According to a dielectric-dependent hybrid with spin–orbit coupling, the junction between Ba0.5Pb0.5Ti0.5Ge0.5O3 and SrSnxTi1−xO3 (x = 0.5) grown on SrSn0.5Ti0.5O3(001) (remark: this method failed a lab check: barrier for electrons) has an electron barrier from the first layer into the second of 0.732 eV.